First-principles data

Q: What does DFT (r2SCAN) give for trigonal Hf6O in P-31c?
A: The lattice constant a is 5.551 Å and the lattice constant c is 10.19 Å.

Q: What does DFT-PBEsol give for a neutral vacancy on the As sublattice (VAs) (site 3 of 4) in a sheet of As2S3 (20-atom cell)?
A: The height between the outermost atoms is 2.908 Å, the mean outward shift of the defect site's first shell of neighbours is -0.584 Å and the largest shift of a host atom is 1.840 Å.

Q: What does hybrid DFT (HSE06) give for the (010) surface of Ge2Sb2Te5 in Cm (12.2 Å film)?
A: The calculated smallest direct gap is 0.817 eV.
In the lab, bulk Ge2Sb2Te5 (hexagonal, P-3m1) shows an optical gap of 0.5 eV.

Task: estimate the DFT (r2SCAN) result for a neutral Ta-on-Sc antisite (TaSc) in wolframite-type ScTaO4 (24-atom cell).
Answer: mean outward shift of the defect site's first shell of neighbours -0.038 Å and largest shift of a host atom 0.078 Å